Computed values

With r2SCAN+rVV10, we obtain for the reaction O-Mg(C5H5)* + N2H4 → O-Mg(NHNH2)* + CpH (co-reactant's ligand exchange; following O-H* + MgCp2 → O-Mg(C5H5)* + CpH; the grafted Mg is bonded to one O and one OH of the surface) on α-cristobalite SiO₂(101) with a single-silanol density of 4.9 nm⁻² (calculated in a cell of 1.63 square nanometers) a zero-point energy correction to the activation barrier from the adsorbed state of -0.14 eV, a ΔZPE (separated reactants → transition state) of -0.06 eV and a zero-point correction to the adsorption energy of the unreacted molecule of 0.08 eV.